{"compound": "reaction MoH* + H* → Mo* + H2* on Mo/Si-terminated tetragonal MoSi2(110)", "method": "r²SCAN+rVV10//rev-vdW-DF2", "remark": "the same calculation in rev-vdW-DF2 missed its lab check", "activation barrier from the separately adsorbed reactants [eV]": 0.38}
{"compound": "the reaction HCOOH* + Cl* → HCOO* + HCl* on Mo(321) precovered with 7.2 Cl per nm²", "system": "1.11 nm² cell", "method": "RPBE//rev-vdW-DF2", "remark": "the layer rearranges into a higher form than its reference, and a lower one may exist; the barrier may be too high, as the path starts above the reactants' lowest state", "activation barrier from the separately adsorbed reactants [eV]": 1.59}
{"compound": "RhCl(PF3)2* + Al* -> Rh(PF3)2* + AlCl* on Rh (211)", "method": "optB88-vdW//rev-vdW-DF2", "remark": "the same calculation in rev-vdW-DF2 missed its lab check; a bond is so stretched that an adsorbate may be little more than its pieces; the barrier may be far too high, as the path may not begin at the reactant's lowest pose; the path may not begin at the reactant's pose; further bonds break past the saddle", "activation barrier from the separately adsorbed reactants [eV]": 0.70}
{"compound": "TiF4* + H* → TiF3* + HF* step on the (0001) surface of Ti5Si3 with mixed Si/Ti termination", "method": "rev-vdW-DF2", "remark": "this method missed its lab check; the program warned about an electronic state", "activation barrier from the separately adsorbed reactants [eV]": 2.83}
{"compound": "the reaction (Cp)* + O* → cyclo[CCHCHCHCH]* + OH* on Pt(111)", "method": "RPBE//rev-vdW-DF2", "activation barrier from the separately adsorbed reactants [eV]": 1.68}
{"compound": "reaction AlF* + H* → Al* + HF* on Al/Ru-terminated RuAl(110)", "method": "optB88-vdW//rev-vdW-DF2", "remark": "the same calculation in rev-vdW-DF2 missed its lab check; the top lies below the separated reactants or products", "activation barrier from the separately adsorbed reactants [eV]": 2.29}
{"compound": "reaction Ir(MeCp)(chd)* + O* → Ir(chd)* + cyclo[C(CH3)(O)CHCHCHCH]* on Ir(111) precovered with 5.0 O per nm²", "system": "1.61 nm² cell, chd: 1,3-cyclohexadiene", "method": "rev-vdW-DF2", "remark": "this method missed its lab check on clean surfaces' barriers; the path may rise further; only an estimate, as no saddle converged", "activation barrier from the separately adsorbed reactants [eV]": 2.00}
{"compound": "reaction Zr(N(CH3)2)3(Cp)* + H* → Zr(N(CH3)2)3* + CpH* on Al-terminated D023-ZrAl3(110)", "method": "RPBE//rev-vdW-DF2", "remark": "a lower path, on which other bonds change too, may exist; a lower minimum lies just before the saddle", "activation barrier from the separately adsorbed reactants [eV]": 1.63}
{"compound": "the reaction HfCp2(NH)Cl* + H* → HfCp2(NH)* + HCl* on Hf/N-terminated HfN(100)", "method": "r²SCAN+rVV10//rev-vdW-DF2", "remark": "the same calculation in rev-vdW-DF2 missed its lab check; the barrier may be far too high, as the path may not begin at the reactant's lowest pose; the path's real top is probably higher; probably too high; only an estimate, as no saddle converged; a reactant or product has no intact minimum", "activation barrier from the separately adsorbed reactants [eV]": 3.92}
{"compound": "AlH(CH3)2* + CuCl* -> AlH(CH3)2Cl* + Cu* on Al/Cu-terminated θ CuAl2 (101)", "method": "r²SCAN+rVV10//rev-vdW-DF2", "remark": "the same calculation in rev-vdW-DF2 missed its lab check; further bonds break past the saddle", "activation barrier from the separately adsorbed reactants [eV]": 0.26}
{"compound": "the reaction HI* + O* → OH* + I* on Sc/Si-terminated ScSi(010) (axes c < a < b)", "method": "optB88-vdW//rev-vdW-DF2", "remark": "the same calculation in rev-vdW-DF2 missed its lab check; the top lies below the separated reactants or products", "activation barrier from the separately adsorbed reactants [eV]": -0.03}
{"compound": "reaction Ni(Me-amd)2* + H* → Ni(Me-amd)* + HMe-amd* on Al/Ni-terminated NiAl(110) precovered with 11.0 H per nm²", "system": "1.64 nm² cell, HMe-amd: N,N'-dimethylacetamidine, Me-amd: N,N'-dimethylacetamidinate", "method": "rev-vdW-DF2", "remark": "this method missed its lab check on clean surfaces' barriers; the barrier may be far too high, as the path may not begin at the reactant's lowest pose; the surface itself rearranges; the layer rearranges into a higher form than its reference, and a lower one may exist; the path's real top is probably higher; the barrier may be too low, as DFT didn't follow the whole path; a lower path may have been missed; only an estimate, as no saddle converged", "activation barrier from the separately adsorbed reactants [eV]": 2.41}